Q: What does r²SCAN give for La₂NiPdSb₂ (#187)?
A: The ε1 at 633 nm is 3.1 and the dielectric loss factor ε″ at 633 nm wavelength is 17.